{"compound": "ordered W₀.₅Mo₀.₅Si₂(100) surface", "space_group": "#65", "system": "slab thickness = 9.1 Å", "method": "DFT-PBE", "work function [eV]": 4.3}
{"compound": "CoAl₆(110) surface", "space_group": "#71", "system": "slab thickness = 11.3 Å", "method": "DFT-PBEsol", "work function [eV]": 4.3}